Within PBEsol, a Li-on-Na substitution (Li_Na) (next to 4 As, 5 Na and 3 Tl) in Na2TlAs (space group P21/m, #11) (1/24 substitution) is found to have a substitution energy of -0.23 eV.
Pb substituting for Sn (site 1 of 2) in MoPd12Sn3 (space group P4/mmm) (1 in 6) was studied in MS0 (remark: doubtful: it includes the strain energy of another functional's geometry), where its substitution energy equals 1.14 eV.
Within r2SCAN+rVV10, Sn substituting for Ga in Hf4FeGa (space group P4/mcc) (1 in 4) (remark: doubtful: it includes the strain energy of another functional's geometry) is found to have a substitution energy of 0.17 eV.
Within PBEsol, As substituting for Ge in Hf2Ge (space group I4/mcm) (1 in 8) is found to have a substitution energy of -0.51 eV.
Within HSE06, FeCo5Ni2(1 0 0) (space group I4/mmm, #139) (film 3.5 angstroms in thickness) is found to have a theoretical band gap of 0.00 eV.
A (11-20) film of NiF3 (about 10 Å thick, with Br for the outermost F) was studied in HSE03, where its net magnetic moment equals 0.38 μB/atom.
Within HISS, Bi2AsTe (space group R-3m, #166) (remark: doubtful) is found to have a density of states within about 0.2 eV of the Fermi level of 0.559 states/eV per atom and a mean Fermi velocity of 10.13 10⁵ m/s.
Within BEEF-vdW, Ti5MnPt6(0 0 1) (space group Immm, #71) (film 11.8 angstroms in thickness) (remark: doubtful: it includes the strain energy of another functional's geometry) is found to have a surface energy of 2.09 J/m2.
A neutral Al-site vacancy (V_Al) in WMo2Al (space group Fm-3m, #225) (calculated in a cell of 32 atoms) was studied in r2SCAN, where its density of states within about 0.4 eV of the Fermi level equals 0.776 states/eV per atom.
Within r2SCAN, the (11-20) surface of TlCdAsBr6 (space group P312) (6.9 Å film) is found to have a surface energy of 0.08 J/m2.
Within HSE12, a (001) film of ZrTiSn (~8 Å thick, indexed on the ordered crystal's axes) is found to have a net magnetic moment of 0.68 μB/atom.
Y9CuPd23Au3 (space group Cm) was studied in PBEsol, where its lattice constant a equals 9.103 Å, its lattice constant b equals 15.92 Å and its lattice constant c equals 9.249 Å.